DFT results

Calculations on the first intermediate in the aqueous cleavage of the Nb-N bond of NbO(OH)2-NHNbO(OH)2 (a cluster model of the oxidised surface of a nitride of Nb) by HF2⁻ (3 further explicit waters, etchant at 1 mol/L, a path on which the metal first binds the new group; at this point: with the bond whole and a new group other than water on the metal) with ωB97M-V/SMD//B3LYP-D4 yield a Nb(central)–N(leaving) Wiberg index of 0.41 and a Wiberg bond index of the newly formed Nb–F bond of 0.58.